Sc5Hf5Si6 in Amm2 by DFT (r2SCAN) => net magnetic moment 0.0 μB/atom
Bi2GeSe5 in P21/c, monoclinic by DFT (r2SCAN) => net magnetic moment 0.0 μB/atom
ZnGa2S4 in P-1, triclinic by DFT (r2SCAN) => net magnetic moment 0.0 μB/atom
Sr12Co5MnGa6As6O18 in C222, orthorhombic by DFT (r2SCAN) => net magnetic moment 0.0 μB/atom